Computed values

Cs2IBr (P4/mmm) by SevenNet-0 (machine-learned potential) -> bulk modulus B 6 GPa
Hg2BeS2Se (P3m1) by MACE-MPA-0 (machine-learned potential) -> C44 10.37 GPa, Voigt-Reuss-Hill Poisson ratio ν_VRH 0.377, speed of sound (longitudinal, polycrystalline) 3.265 km s⁻¹, v_t (polycrystal) 1.452 km s⁻¹, Debye temperature from elastic constants 170.8 K
IrSi (P63mc) by PET-OMAD-S (machine-learned potential) -> relative total energy (Pnma phase taken as zero) 687.8 meV atom⁻¹
Cd2Hg2SSeTe2 (Pmm2) by PBE -> formation energy per atom -0.32 eV per atom
Al2NiCo (Pmn2_1) by MACE-MPA-0 (machine-learned potential) -> formation energy per atom -0.47 eV per atom
B1 ZnO, +4.5% shear strain between [110] and [001] by rigid-ion Morse (force field) -> strain energy per atom 7.072 meV atom⁻¹, shear component of the stress tensor 5.566 GPa
B2 KI by PBEsol -> CBM effective mass 0.28 mₑ [expt.: KI (phase not stated): electron mass 0.536 m_e (polaron mass, at 5 K or lower, cyclotron resonance)]
ZrGe3O8 (C222), -1% biaxial strain in the (100) plane by PBEsol -> CBM effective mass 0.40 mₑ
cubic BiLi3 (Fm-3m) by PBEsol -> Voigt-Reuss-Hill Poisson ratio ν_VRH 0.197
MgGeO2 (P4mm), at 3 GPa by GLLB-SC -> CBM effective mass 0.50 mₑ
Cd2SSe (P-4m2), +2% uniaxial strain along [100], other dimensions held by PET-OMat-S (machine-learned potential) (remark: without LO-TO splitting) -> highest-frequency Γ mode without LO–TO splitting 227 cm^-1
Sn8AuPt (C222), -1.2% biaxial strain in the (010) plane by PET-OMAD-S (machine-learned potential) -> V/N 23.8 Å³/atom